DFT results

Formula	Space group	System	Functional	Nearest-neighbour H–Sn distance, charge state +1 [Å]	Displacement of H from the lattice site in charge state +1 [Å]
zinc orthostannate	P4122, No. 91	H dopant on an O site, Wyckoff site 8d, coordinated by 3 Zn and 1 Sn at an average distance of 2.04 Å	DD-RSH-CAM	1.94	0.19